Computed values

Formula	Space group	Case	Theory	Result
Cu3TaAs2I2	Imm2	-	r2SCAN meta-GGA	DOS near E_F (about ±0.4 eV) 0.412 states/eV per atom
AlGaBP3	No. 186	-	PBE+D3(BJ)	DOS near E_F (about ±0.4 eV) 0.339 states/eV per atom
FeAuOSe	No. 67	-	DFT-LDA	DOS near E_F (about ±0.4 eV) 0.706 states/eV per atom; highest spin magnetic moment among all atomic sites 3.330 Bohr magnetons
Al7Ag4Co	No. 10	at 4 GPa	WC	DOS near E_F (about ±0.4 eV) 0.399 states/eV per atom
GaAlNi8La2	No. 187	+2.25% shear strain between [1-100] and [0001]	DFT (PBEsol)	DOS near E_F (about ±0.4 eV) 0.680 states/eV per atom; strain-induced change in total energy 1.437 meV per atom; shearing stress (τ) 1.419 GPa
AgInS2	Pmn21	-	r2SCAN meta-GGA	DOS near E_F (about ±0.4 eV) 0.054 states/eV per atom; energy relative to the I-42d ordering 82.96 meV per atom
YSc2N3	P-3m1	-	DFT (PBEsol)	DOS near E_F (about ±0.4 eV) 0.042 states/eV per atom
Al8CuNiIr2	No. 21	-	DFT (PBE)	DOS near E_F (about ±0.4 eV) 0.439 states/eV per atom
Mn3LiKSe6	No. 5	at 12 GPa	DFT (PBEsol)	DOS near E_F (about ±0.4 eV) 0.550 states/eV per atom; near-E_F spin polarization -21.78 %
Al8Mn4Zr	No. 139	at 6 GPa	r2SCAN meta-GGA	DOS near E_F (about ±0.4 eV) 0.501 states/eV per atom
ZrHf5N6	No. 12	-	LAK	DOS near E_F (about ±0.4 eV) 0.286 states/eV per atom
VWZr2O8	No. 65	-	DFT (PBEsol)	DOS near E_F (about ±0.4 eV) 0.490 states/eV per atom; near-E_F spin polarization 60.31 %; highest spin magnetic moment among all atomic sites 1.682 Bohr magnetons